First-principles data

We ran r2SCAN with HSE06 band edges on TiFe on GaAs(110) (remark: this method failed its lab check) and found that its φBn is 0.25 eV and its φBp is 0.97 eV.
We ran r2SCAN+rVV10 on Pmmn Cu3Sn(001) on top of Immm Sr2PdO3(001) and found that its minimum interfacial distance is 2.24 Å and its interface dipole (ID) is 2.16 eV.
We ran r2SCAN with HSE06 band edges on a film of Ca on Si(111) and found that its φBn is 0.49 eV and its φBp is 0.63 eV. In experiments on Ca on Si, the Schottky barrier for electrons is 0.4 eV (300 K, n-type).
We ran r2SCAN+rVV10 on Cmcm Sr2Ta2O7(010) on top of P-4m2 AlGaAs2(100) [zincblende (110)] and found that its work of interfacial separation is 1.18 J m-2, its minimum interfacial distance is 1.89 Å and its interface dipole (ID) is -1.91 eV.
When Fm-3m ThO2(110) on top of P63/mmc MoS2(0001) is calculated with r2SCAN+rVV10, the work of interfacial separation is 0.48 J m-2, the minimum interfacial distance is 3.15 Å and the interface dipole (ID) is -0.41 eV.
We ran r2SCAN+rVV10 with HSE06 band edges on a P-3m1 Ta2C(01-11)/P42/mbc PdSe(110) stack (remark: this method failed a lab check: a barrier's change between two metals on one substrate) and found that its φBn is 0.18 eV and its φBp is 0.72 eV.
When the Pbam Bi2Al4O9(100)/F-43m InP(110) heterojunction is calculated with r2SCAN+rVV10 with HSE06 band edges, the VBO (film − the substrate) is -1.39 eV and the CBO (film − the substrate) is 1.09 eV.
When V3Si on ZnO(000-1) is calculated with r2SCAN, the interfacial energy γ is -0.55 J m-2.